DFT results

According to hybrid DFT (HSE06), Ti3RuZn2 in P4/mmm (+3% uniaxial strain along [001], other dimensions held) has a near-Fermi-level density of states (DOS, window half-width ≈ 0.2 eV) of 0.242 states/eV per atom.
At the r2SCAN+rVV10 level, Nb$_{3}$W$_{2}$Mo$_{3}$ in Immm shows a near-Fermi-level density of states (DOS, window half-width ≈ 0.2 eV) of 0.440 states/eV per atom.
In experiments on Ni (fcc, Fm-3m), the ordered moment is 0.6 μB (for Ni, 0 K, neutron diffraction). At the DFT-LDA level, nickel (Ni) in Pm$\bar{3}$n shows a near-Fermi-level density of states (DOS, window half-width ≈ 0.2 eV) of 2.040 states/eV per atom, a spin polarization near the Fermi level of -70.18 % and a largest local spin magnetic moment μ$_{spin}$ of 0.537 μB.
According to DFT-LDA, Ti2GaN in P63/mmc (+1.5% uniaxial strain along [0001]) has a near-Fermi-level density of states (DOS, window half-width ≈ 0.2 eV) of 0.416 states/eV per atom.
At the MS-PBEl level, NbRuCoIr in F$\bar{4}$3m shows a near-Fermi-level density of states (DOS, window half-width ≈ 0.2 eV) of 1.083 states/eV per atom, an average band velocity magnitude at E$_{F}$ of 3.056 10⁵ m/s, a spin polarization near the Fermi level of -18.95 % and a largest local spin magnetic moment μ$_{spin}$ of 1.677 μB.
At the DFT (PBEsol) level, YZnSn in P63/mmc (+1% biaxial strain in the (0001) plane) shows a near-Fermi-level density of states (DOS, window half-width ≈ 0.2 eV) of 0.461 states/eV per atom and an average in-plane normal stress (+ tensile, − compressive) of 1.276 GPa.
At the LAK level, palladium monogermanide (PdGe) in P6$_{3}$/mmc shows a near-Fermi-level density of states (DOS, window half-width ≈ 0.2 eV) of 0.360 states/eV per atom and an average band velocity magnitude at E$_{F}$ of 9.205 10⁵ m/s.
At the DFT (PBEsol) level, Hf3MoC4 in I4/mmm shows a near-Fermi-level density of states (DOS, window half-width ≈ 0.2 eV) of 0.344 states/eV per atom, a G$_{Hill}$ of 200.9 GPa, an E$_{VRH}$ of 484.2 GPa, an elastic constant C$_{11}$ of 604.0 GPa, an elastic constant C$_{12}$ of 113.4 GPa and an elastic constant C$_{13}$ of 109.7 GPa.
At the DFT (r2SCAN) level, ZrNbGe in P4/nmm shows a near-Fermi-level density of states (DOS, window half-width ≈ 0.2 eV) of 0.377 states/eV per atom.
At the DFT (PBEsol) level, Ag$_{2}$Se$_{3}$ in Immm shows a near-Fermi-level density of states (DOS, window half-width ≈ 0.2 eV) of 0.370 states/eV per atom.
According to MS0, Ga$_{4}$NAs$_{3}$ in Cm (shear strain of +0.75% between the [010] and [100] directions) has a near-Fermi-level density of states (DOS, window half-width ≈ 0.2 eV) of 0.034 states/eV per atom.
According to DFT (r2SCAN), CuIn2Bi in R3m (at 3 GPa) has a near-Fermi-level density of states (DOS, window half-width ≈ 0.2 eV) of 0.402 states/eV per atom and an average band velocity magnitude at E$_{F}$ of 9.655 10⁵ m/s.